Calculated properties

Q: What does r²SCAN+rVV10 give for the reaction SiH4(g) → SiH3* + H* (dissociative adsorption) at the two atoms of one dimer (bare As and bare As) on clean c(4×4)β surface of AlAs(001) (dimer in the middle of its block, 1.28 nm² surface cell) (remark: other bonds change too)?
A: The length of the new silicon–arsenic bond in the reaction product is 2.37 Å and the length of the new hydrogen–arsenic bond in the reaction product is 1.57 Å.